DFT results

Ta2Nb3VC3 (P3m1) by r²SCAN => heat of formation -0.6 eV per atom
Ti6Nb4CoPd (I4/mmm) by MACE-MPA-0 (machine-learned potential) => heat of formation -0.1 eV per atom